At the PBE level, cubic BaMoO$_{3}$ (pressurized to 10 GPa) shows a near-Fermi-level density of states (DOS, window half-width ≈ 0.2 eV) of 0.365 states/eV per atom.